Calculated properties

Q: What does r²SCAN+rVV10 give for perovskite-type GdScO3 (P21/c film in (111) orientation, strained +2% along both in-plane directions) (remark: not checked against measurements)?
A: The mean bond length of Gd is 2.358 Å, the shortest bond of Gd is 2.256 Å, the effective coordination number of Gd is 5.9, the largest displacement of Gd from its ideal site is 0.36 Å, the mean bond length of Sc is 2.103 Å and the shortest bond of Sc is 2.074 Å.